First-principles data

crystal & case & theory & remark & minimum incident He ion energy to reach the recoil threshold [eV] & minimum incident Ne ion energy to reach the recoil threshold [eV] & minimum incident Ar ion energy to reach the recoil threshold [eV] & minimum incident Kr ion energy to reach the recoil threshold [eV] & minimum incident Xe ion energy to reach the recoil threshold [eV] & minimum electron kinetic energy needed to reach the recoil threshold [keV] \\
\hline
α-cristobalite SiO2(101) with 4.9 single silanols per nm² & recoil ejection of O from the surface, O bonded to 2 Si atoms of the slab and 1.50 Å lower than the highest atom, initial velocity along the outward normal, 1.63 nm² supercell, T = 0 K & r2SCAN molecular dynamics & not checked against measurements; from the kinematics of one elastic head-on hit from behind, so not a sputtering threshold & 18.5 & 12.0 & 14.5 & 22.0 & 30.6 & 80.2 \\
bare α-Al2O3(0001) & recoil ejection of Al from the surface, kick along the outward normal to the Al atom, which has 3 Al-O bonds to the surface and is outermost, 1.37 nm² cell at 0 K & r2SCAN molecular dynamics & not checked against measurements; from the kinematics of one elastic head-on hit from behind, so not a sputtering threshold & 37.6 & 17.3 & 17.6 & 22.9 & 29.9 & 177 \\
H-terminated Si(111) (initially one H per surface Si) with 7.8 H atoms per nm² replaced by Cl & recoil ejection of Cl from the surface, outward normal impulse on an outermost chlorine atom bound to 1 surface silicon atom, 1.15 nm² simulation cell at 0 K & r2SCAN molecular dynamics & this method missed its lab check on differences between elements' cohesive energies; from the kinematics of one elastic head-on hit from behind, so not a sputtering threshold & 13.3 & 5.25 & 4.87 & 5.81 & 7.25 & 73.2 \\
adsorbate-free Re(0001) & recoil ejection of Re from the surface, kick along the outward normal to the Re atom, which has 9 Re-Re bonds to the surface and is outermost, 0.79 nm² cell at 0 K & r2SCAN molecular dynamics & this method missed its lab check on differences between elements' cohesive energies; from the kinematics of one elastic head-on hit from behind, so not a sputtering threshold & 134 & 31.3 & 19.0 & 12.9 & 11.4 & 593 \\
rearranged form of bare monoclinic HfO2(001) & recoil ejection of O from the surface, kick along the outward normal to the O atom, which has 2 O-Hf bonds to the surface and is outermost, 1.06 nm² cell at 0 K & r2SCAN molecular dynamics & not checked against measurements; from the kinematics of one elastic head-on hit from behind, so not a sputtering threshold & 15.9 & 10.3 & 12.4 & 18.9 & 26.2 & 69.3 \\
clean Si₀.₅Ge₀.₅(100)-p(2×2) surface with buckled dimers & recoil ejection of Si from the surface, kick 50° from the outward normal at a random open azimuth to the Si atom, which has 3 Si-Ge bonds to the surface and lies 0.88 Å below the highest atom, 1.22 nm² cell at 0 K & r2SCAN molecular dynamics & not checked against measurements; it probably has to squeeze past another atom; from the kinematics of one elastic head-on hit from behind, so not a sputtering threshold & 15.9 & 7.12 & 7.15 & 9.22 & 11.9 & 82.1 \\
rearranged form of bare β-Si3N4(0001) & recoil ejection of N from the surface, kick along the outward normal to the N atom, which has 2 N-Si bonds to the surface and is outermost, 1.50 nm² cell at 0 K & r2SCAN molecular dynamics & not checked against measurements; from the kinematics of one elastic head-on hit from behind, so not a sputtering threshold & 12.4 & 8.88 & 11.2 & 17.5 & 24.7 & 52.2 \\
bare TiN(100) & recoil ejection of N from the surface, kick 25° from the outward normal at a random open azimuth to the N atom, which has 5 N-Ti bonds to the surface and is outermost, 0.71 nm² cell at 0 K & r2SCAN molecular dynamics & not checked against measurements; from the kinematics of one elastic head-on hit from behind, so not a sputtering threshold & 16.5 & 11.8 & 14.8 & 23.3 & 32.8 & 68.3 \\
initially clean Al(111) with 4.8 Cl atoms added per nm² & recoil ejection of Cl from the surface, outward normal impulse on an outermost chlorine atom bound to 1 surface aluminum atom, 0.83 nm² simulation cell at 0 K & r2SCAN molecular dynamics & this method missed its lab check on differences between elements' cohesive energies; from the kinematics of one elastic head-on hit from behind, so not a sputtering threshold & 17.4 & 6.87 & 6.37 & 7.60 & 9.48 & 93.9 \\
uncovered GaAs(110) substrate & recoil ejection of As from the surface, outermost As atom with 3 As-Ga bonds to the surface, recoil along the outward surface normal, 1.35 nm² cell, 0 K & r2SCAN molecular dynamics & not checked against measurements; from the kinematics of one elastic head-on hit from behind, so not a sputtering threshold & 40.0 & 11.5 & 8.50 & 7.73 & 8.33 & 217 \\
adsorbate-free Ag(111) & recoil ejection of Ag from the surface, kick along the outward normal to the Ag atom, which has 9 Ag-Ag bonds to the surface and is outermost, 0.86 nm² cell at 0 K & r2SCAN molecular dynamics & this method missed its lab check on differences between elements' cohesive energies; from the kinematics of one elastic head-on hit from behind, so not a sputtering threshold & 26.7 & 6.93 & 4.67 & 3.74 & 3.72 & 157 \\
bare cubic TaN(100) & recoil ejection of N from the surface, outermost N atom with 5 N-Ta bonds to the surface, recoil along the outward surface normal, 0.77 nm² cell, 0 K & r2SCAN molecular dynamics & not checked against measurements; r2SCAN probably overstates the slab's magnetism; from the kinematics of one elastic head-on hit from behind, so not a sputtering threshold & 11.3 & 8.04 & 10.1 & 15.9 & 22.3 & 47.5 \\
bare MgO(100) & recoil ejection of O from the surface, kick 25° from the outward normal at a random open azimuth to the O atom, which has 5 O-Mg bonds to the surface and is outermost, 1.41 nm² cell at 0 K & r2SCAN molecular dynamics & not checked against measurements; from the kinematics of one elastic head-on hit from behind, so not a sputtering threshold & 19.6 & 12.7 & 15.3 & 23.2 & 32.3 & 84.3 \\
initially clean Mo(110) with 4.8 H atoms added per nm² & recoil ejection of H from the surface, outermost H atom with 3 H-Mo bonds to the surface, recoil along the outward surface normal, 0.84 nm² cell, 0 K & r2SCAN molecular dynamics & this method missed its lab check on differences between elements' cohesive energies; from the kinematics of one elastic head-on hit from behind, so not a sputtering threshold & 4.92 & 17.4 & 32.9 & 67.3 & 105 & 1.45 \\